When In5P3S3 (Cm) is calculated with DFT-HSE06, the minimum vertical separation between the two lowest conduction bands near the CBM (HSE06, up to 5 eV) is 0.87 eV.
We ran DFT-HSE06 on In2SbP (I-42d) and found that its minimum vertical separation between the two lowest conduction bands near the CBM (HSE06, up to 5 eV) is 1.06 eV.
We ran DFT-HSE06 on GaAl2N3 (Cm) and found that its minimum vertical separation between the two lowest conduction bands near the CBM (HSE06, up to 5 eV) is 1.65 eV.
We ran DFT-HSE06 on PbGa2O4 (Ama2) and found that its minimum vertical separation between the two lowest conduction bands near the CBM (HSE06, up to 5 eV) is 0.57 eV.